DFT results

Nb2Sn2Te3S3Se2 (space group Cm) by rev-vdW-DF2 -> E_form -0.52 eV atom⁻¹